Computed values

compound	space group	system	functional	remark	result
tetragonal Mg4NiCu	P4/mcc, no. 124	Li dopant on a Mg site, Li doping level: 6.25%	HSE06	-	density of states within about 0.4 eV of the Fermi level 0.314 states/eV per atom
Zr6MnZn5	Immm	-	r2SCAN	-	formation energy -0.26 eV per atom
tetragonal Pd5PtPb14	I4mm, no. 107	-	PBEsol	-	density of states within about 0.4 eV of the Fermi level 0.498 states/eV per atom
GeC	P2/m	-	PBEsol	doubtful: it relaxed to a cell whose proportions differ from the given one's by over 8%	volume 16.3 Å³ per atom
monoclinic CaPb4Te2Se3	Cm, no. 8	-	HSE06	-	energy of mixing from CaPb4Te5 and CaPb4Se5 in the I4/m structure 21.72 meV/atom
SnAu	-	(110) slab, thickness ≈ 15 Å	r2SCAN	-	work function 4.37 eV
Si3C2Ge	Pmn21	(100) surface, 9.3 Å film	r2SCAN	-	surface energy 1.59 J/m²
cubic Ir7In	Fm-3m, no. 225	neutral antisite Ir on the In sublattice, 32-atom simulation cell	r2SCAN	-	mean outward shift of the defect site's first shell of neighbours -0.052 Å; largest shift of a host atom 0.052 Å
GdScSb	P4/nmm	-	rMS-RPBEl	doubtful: it includes the strain energy of another functional's geometry	formation energy -0.88 eV per atom
monoclinic SrSb2	P21/m, no. 11	La dopant on a Sr site, 1 out of 8	r2SCAN-L	doubtful: it includes the strain energy of another functional's geometry	substitution energy -0.20 eV
hexagonal Ru2IrCo	P-6m2, no. 187	Pt dopant on a Co site, Pt doping level: 12.5%	PBEsol	-	lattice constant a 2.676 Å; lattice constant c 16.74 Å; mean distance from the doped site to its 12 nearest neighbours 2.640 Å; change in volume per atom 1.047 %
tetragonal Hf2NiSi2	P4/mbm, no. 127	-	HISS	-	volume 15.4 Å³ per atom
SbN2Te2	P-1	-	HSE06+D3(BJ)	-	density of states within about 0.4 eV of the Fermi level 0.316 states/eV per atom
rhombohedral Al7P3As4	R3m, no. 160	neutral As vacancy (site 4 of 4), 42-atom simulation cell	rMS-RPBEl	-	calculated gap between filled and empty levels 0.000 eV
trigonal IrCo	P-3m1, no. 164	-	PBEsol	-	formation energy 0.07 eV per atom
hexagonal Ti2PtAgAl2	P-6m2, no. 187	-	EAM (force field)	without LO-TO splitting	highest zone-center phonon frequency 289 cm⁻¹
monoclinic Ga4Al4As6BiSb	Pm, no. 6	-	PBEsol+D3(BJ)	doubtful: it includes the strain energy of another functional's geometry	formation energy -0.17 eV per atom
BiAsS3	Pnma	(001) surface, 19.5 Å film	HISS	-	ionization potential 6.17 eV
rhombohedral RbCrSe2	R3m, no. 160	neutral Se vacancy (site 1 of 2), 28-atom simulation cell	PBEsol+DMFT	-	largest lasting moment of a d shell in the paramagnet 3.800 μB; largest instantaneous moment of a d shell 3.934 μB
MgCd2SSe2	Imm2	-	HSE06	-	calculated smallest direct gap 2.188 eV
monoclinic RbKAuP	P21/m, no. 11	Pb dopant on an Au site, 1 out of 8	HSE06	doubtful: it includes the strain energy of another functional's geometry	substitution energy 1.99 eV
tetragonal Ta3W2Ru	P4/mmm, no. 123	(101) surface, 12.1-Å-thick slab	MS-B86bl	-	density of states within about 0.2 eV of the Fermi level 0.681 states/eV per atom
orthorhombic barium magnesium tetrafluoride (BaMgF4)	Cmc21, no. 36	(010) surface, 21.9-Å-thick slab	LDA	-	ionization potential 8.21 eV
Co2PdNi5	Pbam	neutral Pd-on-Co antisite, 32-atom cell	PBEsol	-	density of states within about 0.4 eV of the Fermi level 1.320 states/eV per atom; spin polarisation near the Fermi level -70.93 %; net spin moment of the cell 27.09 μB; largest spin moment on one atom 1.803 μB